DFT results

compound & case & method & remark & result \\
\hline
wurtzite AlN & substitutional P on the Al site & r²SCAN with HSE06 band edges & - & most positive thermodynamically stable charge state 2 e; lowest stable defect charge state -2 e \\
an isolated pair of neutral Zr and Sb atoms & lowest electronic state found, relative to the separate atoms & scalar-relativistic Hartree-Fock & not checked against measurements & pair potential V(r) at r = 0.8 Å 608.9 eV; pair potential V(r) at r = 0.9 Å 380.8 eV; pair potential V(r) at r = 1 Å 249.4 eV; pair potential V(r) at r = 1.1 Å 168.8 eV; pair potential V(r) at r = 1.2 Å 115.7 eV; pair potential V(r) at r = 1.3 Å 79.62 eV \\